Calculated properties

Within HSE06 on r²SCAN geometries, a Zn atom (bonded to 4 O; 3.50 Å from the defect) at interstitial H (charge +1; as a hydroxyl; nearest metals Zn at 2.4 Å, In at 2.6 Å, Ga at 2.6 Å, In at 2.8 Å and In at 2.9 Å) in amorphous InGaZnO4 cooled from the melt at 270 K/ps (remark: such values missed their lab check; a learned potential made the glass) is found to have a quadrupole coupling C_Q of ⁶⁷Zn of -22.1 MHz.